Simulation summary

Q: What does PET-OMat-S (machine-learned potential) give for tetragonal Pt₆ZnSn (P4/mmm)?
A: The lowest ω_opt(Γ) (< 0 if imaginary) is 44.53 1/cm.